Calculations on body-centered cubic Ta(100) deposited on cubic BaS(100) with r²SCAN+rVV10 with HSE06 band edges (remark: this method failed a lab check: a barrier's change between two metals on one substrate) yield an n-type Schottky barrier height of 0.132 eV and a p-type Schottky barrier height of 2.93 eV.

With r²SCAN+rVV10 with HSE06 band edges, we obtain for rhombohedral Ni$_{3}$S$_{2}$(01-12) deposited on tetragonal CuAlS$_{2}$(101) (remark: this method failed a lab check: a barrier's change between two metals on one substrate) an n-type Schottky barrier height of 1.97 eV and a p-type Schottky barrier height of 1.17 eV.